When LiZnN [F-43m] is calculated with DFT (r2SCAN), the compression modulus is 129 GPa.
We ran r2SCAN+U on Y₃NiAlO₇ [P6₃, No. 173] and found that its compression modulus is 110 GPa.
We ran r2SCAN+rVV10 on Ho2OCl3 [C2/m] and found that its compression modulus is 45 GPa.
When TiRu₂OsAl₂ [Cmmm, No. 65] is calculated with DFT (r2SCAN), the compression modulus is 234 GPa.